Calculated properties

Q: What does ωB97M-V//ωB97X-D3(BJ) give for the gas-phase ligand-exchange reaction IrF6 + AlI3 → IrF5I + AlFI2 (remark: not checked against measurements; strong spin-orbit coupling is left out)?
A: The heat of reaction ΔH at 298 K is -108.9 kJ mol⁻¹, the ΔG_rxn (100 °C, 1 bar) is -124.8 kJ mol⁻¹, the ΔG_rxn (200 °C, 1 bar) is -129.2 kJ mol⁻¹, the ΔG_rxn (300 °C, 1 bar) is -133.7 kJ mol⁻¹ and the ΔG_rxn (400 °C, 1 bar) is -138.2 kJ mol⁻¹.

Task: estimate the ωB97M(2)//PBE0-D3(BJ) result for the gas-phase reaction cyclo[CH2CH2CH2CH2CH2CH2CH2CH2] → cyclo[CH2CH2CH2CH2CH2CH2CH2CH] + H.
Answer: ΔH_rxn at 298 K 395.3 kJ mol⁻¹

Q: What does optB88-vdW//PBE0-D3(BJ) give for the gas-phase reaction SiClI3 → SiClI2 + I?
A: The ΔH_rxn at 298 K is 256.3 kJ mol⁻¹.

Q: What does ωB97M-V//ωB97X-D3(BJ) give for the gas-phase ligand-exchange reaction RuOF4 + AlH3 → RuH(O)F3 + AlH2F (remark: not checked against measurements; a species has a lower, rearranged form)?
A: The heat of reaction ΔH at 298 K is -229.2 kJ mol⁻¹, the ΔG_rxn (100 °C, 1 bar) is -240.1 kJ mol⁻¹, the ΔG_rxn (200 °C, 1 bar) is -243.0 kJ mol⁻¹, the ΔG_rxn (300 °C, 1 bar) is -245.8 kJ mol⁻¹ and the ΔG_rxn (400 °C, 1 bar) is -248.6 kJ mol⁻¹.